Sr3Mg3SeTeS4 (C2, monoclinic) / PET-MAD-S 1.6 (machine-learned potential) / bulk modulus K 53 GPa
HfSnVS6 (P312, trigonal) / r2SCAN+D3(BJ) (remark: doubtful) / DOS within ~0.2 eV of E_F 0.335 states/eV per atom
Rh3P2 (P-4m2) / HSE / atomic volume 13.6 Å^3/atom
Mn2PdAl3 (P4/mmm), spins ferromagnetic / LDA / magnetic moment per atom 0.66 μB/atom
HfNi4S4 (I-42m, tetragonal), +1% biaxial strain in the (110) plane, other dimensions held / r2SCAN+rVV10 / DOS within ~0.2 eV of E_F 0.845 states/eV per atom / strain energy per atom 2.402 meV atom⁻¹ / mean biaxial stress (tension positive) 2.389 GPa
C5FeO5 (C2/c, monoclinic), at 1 GPa / HSE06+D3 / longest C bond length in the first coordination shell 1.146 Å / relative volume change -8.233 %
NbPdNO (P4/nmm) / r²SCAN / enthalpy of formation -0.50 eV atom⁻¹
CsNaBr2 (P4/nmm), +1.5% biaxial strain in the (001) plane / N12-SX / calculated direct gap E_g,dir 5.153 eV
B20 CrGe (P2_13, cubic), at 3 GPa / HSE (remark: doubtful) / atomic volume 13.6 Å^3/atom
HfTi2SSe5 (P3m1) / LDA (remark: doubtful: it includes the strain energy of another functional's geometry) / enthalpy of formation -1.30 eV atom⁻¹
C3H6N10O3 (P1, triclinic), at 6 GPa / optB88-vdW / calculated bandgap energy 1.10 eV
C5H4N2O3S2 (P-1), at 1 GPa / HISS (remark: doubtful) / hole eff. mass (directional harmonic avg.) 1.702 m₀